First-principles data

Formula  System  Functional  Remark  Result
single N-for-Si substitution 4.9 Å under the mixed Ni–Si termination of NiSi(111)  axes b < a < c  rev-vdW-DF2  this method missed its lab check on pure metals  reaction energy of N-for-Si substitution by NH₃ gas, with 3/2 H₂(g) and solid Si as by-products 3.84 eV
NiSi₂  close-packed B-type step (triangular microfacet) on the (111) surface, fluorite structure, unreconstructed, terrace ending in a whole Si-Ni-Si layer, one layer high, from the vicinal (331) surface with terraces 7.7 Å wide, lowest-energy edge termination in PBEsol at midway chemical potentials, whose least coordinated atom is Ni with 6 neighbours, stoichiometric, for the Ni atom with 7 neighbours within 2.80 Å  PBEsol  -  outward displacement from the bulk position normal to the vicinal surface 0.05 angstrom; average bond length change relative to bulk 0.2 %; occupied d-band center relative to the Fermi level -3.17 eV
low-density non-crystalline InGaZnO₄ (mass density 5.24 g/cm³)  O atom (bonded to 2 Ga and 1 Zn; 3.79 Å from the defect) at an O vacancy holding two H (charge +2; as one H on metal and a hydroxyl; the missing O was bonded to 2 In and 2 Zn; nearest metals In at 2.0 Å, In at 2.2 Å, Zn at 2.2 Å, Zn at 2.3 Å and Ga at 3.4 Å)  r2SCAN  such values missed their lab check; a learned potential made the glass  ¹⁷O C_Q 4.73 MHz; asymmetry parameter η of the electric field gradient tensor 0.58
amorphous In-Ga-O with In:Ga = 1:2  hydroxyl's H at interstitial H (charge +1)  LAK on r2SCAN geometries  such values missed their lab check, which had only other elements; a learned potential made the glass; some sites include a lasting rearrangement of the glass  avg. absolute ²H QCC (C_Q, 8 sites) 0.222 MHz; minimum magnitude of the ²H quadrupolar coupling constant C_Q over 8 sites 0.157 MHz; max abs(C_Q) for ²H over 8 sites 0.288 MHz; site-to-site variation in the absolute ²H quadrupole coupling constant C_Q (1σ, 8 sites) 0.043 MHz